First-principles data

compound, symmetry, method, remark, alloy formation enthalpy from the P21/m parent compounds NiTi and PdTi [meV atom⁻¹]
Ni3PdTi4, Cm, DFT-PBEsol, doubtful: the cell and its end members may not have kept one structure, 33.74